Q: What does r2SCAN+rVV10 with PBEsol's Born charges and ε∞ give for CaTiO3 perovskite ((001) film clamped to the lattice of LaNiO3, space group P21/m, pseudocubic axes a ≤ b, single domain at 0 K and fixed strain) (remark: this method missed its lab check; a very soft mode makes the permittivity uncertain normal to the film; functionals disagree over twofold along one direction; r2SCAN+rVV10 overestimates undoped CaTiO3's permittivity)?
A: The isotropic average of the static dielectric tensor is 420, the static out-of-plane permittivity is 570, the static dielectric constant along a is 330, the static permittivity in the b direction is 358 and the c-axis static κ is 570.

Q: What does r2SCAN+rVV10 give for Sn-substituted ZrO2 with the tetragonal P42/nmc structure and an Sn cation fraction of 18.8% (fully relaxed Zr26Sn6O64 supercell, one special quasi-random structure) (remark: this method missed its lab check)?
A: The average clamped static dielectric constant is 53.8, the lowest principal static dielectric constant at constant strain is 18.6, the intermediate principal static κ at fixed strain is 70.2 and the largest principal static ε_r at constant strain is 72.6.